Calculated properties

scandium oxyorthosilicate (#14), point defect Cu_i by r2SCAN, against HSE06's band edges => donor ionization energy 1.26 eV, acceptor charge transition level referenced to the VBM 4.71 eV, distance of the deepest charge transition level from the closer band edge 2.05 eV
ScCu2YTe2Se2 (#160), point defect H_i by r2SCAN, against HSE06's band edges => donor ionization energy 1.16 eV, distance of the deepest charge transition level from the closer band edge 0.18 eV, acceptor charge transition level referenced to the VBM 0.18 eV, formation energy of interstitial H⁺ with the Fermi level at the valence band maximum 1.56 eV
HfBa2O4 (#139), point defect H_i by r2SCAN, against HSE06's band edges => donor ionization energy 1.62 eV, acceptor charge transition level referenced to the VBM 3.24 eV, distance of the deepest charge transition level from the closer band edge 1.62 eV, defect formation energy of the +1 hydrogen interstitial at the valence band edge with respect to gaseous H2 -1.61 eV
Al2BiYO6 (#31), point defect Li_i by r2SCAN, against HSE06's band edges => donor ionization energy 0.60 eV, acceptor charge transition level referenced to the VBM 3.74 eV, distance of the deepest charge transition level from the closer band edge 0.60 eV
BeHgTe2 (#122), point defect H_i by r2SCAN+rVV10, against HSE06's band edges => donor ionization energy 1.09 eV, acceptor charge transition level referenced to the VBM 0.54 eV, distance of the deepest charge transition level from the closer band edge 0.54 eV, formation energy of interstitial H⁺ with the Fermi level at the valence band maximum 1.17 eV
MgY2GeO6 (#14), point defect Au_i by r2SCAN, against HSE06's band edges => donor ionization energy 1.99 eV, acceptor charge transition level referenced to the VBM 4.72 eV, distance of the deepest charge transition level from the closer band edge 1.99 eV
Ca2SnTe3 (P-3m1), interstitial H by r2SCAN, against HSE06's band edges => donor ionization energy 0.93 eV, acceptor charge transition level referenced to the VBM 0.31 eV, distance of the deepest charge transition level from the closer band edge 0.31 eV, formation energy of interstitial H⁺ with the Fermi level at the valence band maximum 1.56 eV
AlBe2CuS4 (#31), point defect Ni_Cu by r2SCAN, against HSE06's band edges => donor ionization energy 2.99 eV, acceptor charge transition level referenced to the VBM 2.50 eV, distance of the deepest charge transition level from the closer band edge 1.47 eV, acceptor-related emission peak energy 2.25 eV, classical capture barrier 5.08 eV